Simulation summary

| Formula | Space group | Method | Result |
|---|---|---|---|
| Ca8Si17O36F12 | P2 | DFT (r2SCAN) | theoretical density 2.83 g/cm^3; crystal binding energy relative to isolated atoms 6.19 eV/atom |
| Ti(SeO₃)₂ | P2₁ | DFT (PBEsol) | theoretical density 3.98 g/cm^3 |
| MnNiAs₂ | P3̄m1 | DFT (PBE) | theoretical density 7.28 g/cm^3; energy relative to the most stable decomposition products 12 meV atom⁻¹; crystal binding energy relative to isolated atoms 3.90 eV/atom; density of states at the Fermi energy 0.50 per eV per atom |
| Hg₂BrF | I4mm | r2SCAN+rVV10 | theoretical density 8.17 g/cm^3; crystal binding energy relative to isolated atoms 1.81 eV/atom |
| AcTc₄Ge₂ | Cmmm | DFT (r2SCAN) | theoretical density 9.77 g/cm^3; energy relative to the most stable decomposition products -98 meV atom⁻¹; crystal binding energy relative to isolated atoms 5.61 eV/atom; density of states at the Fermi energy 0.51 per eV per atom |
| AgSeS | Pmn21 | DFT (PBEsol) | theoretical density 5.80 g/cm^3; density of states at the Fermi energy 0.42 per eV per atom |
| GaBO₂Te | C2 | DFT (r2SCAN) | theoretical density 3.99 g/cm^3; energy relative to the most stable decomposition products 93 meV atom⁻¹; crystal binding energy relative to isolated atoms 5.07 eV/atom |
| RbClF₂ | R3̄m | r2SCAN+rVV10 | theoretical density 2.65 g/cm^3; energy relative to the most stable decomposition products -14 meV atom⁻¹; crystal binding energy relative to isolated atoms 2.83 eV/atom |